LiTaO2 [P63/mmc], interstitial Li | DFT-r2SCAN | volume that one added Li atom takes up 7.3 Å³ | change of the cell's net moment with one Li atom added 0.00 μB
Gd2Mo3O12 [Pba2], interstitial Li | DFT-r2SCAN | volume that one added Li atom takes up -14.0 Å³ | change of the cell's net moment with one Li atom added 0.91 μB
MgHg$_{2}$Se$_{2}$S [Cmc2$_{1}$, orthorhombic], interstitial Li (Li$_{i}$) | r2SCAN+rVV10 | volume that one added Li atom takes up 14.4 Å³ | change of the cell's net moment with one Li atom added 0.00 μB
Ge3Si13 [P1], interstitial Li | DFT-r2SCAN | volume that one added Li atom takes up 3.8 Å³ | change of the cell's net moment with one Li atom added 0.00 μB
Ca$_{2}$SnO$_{4}$ [Pbam, orthorhombic], interstitial Li (Li$_{i}$) | DFT-r2SCAN | volume that one added Li atom takes up 11.2 Å³ | change of the cell's net moment with one Li atom added 0.00 μB
gadolinium gallium garnet (Gd$_{3}$Ga$_{5}$O$_{12}$), interstitial Li (Li$_{i}$) | DFT-r2SCAN | volume that one added Li atom takes up 13.1 Å³ | change of the cell's net moment with one Li atom added 0.03 μB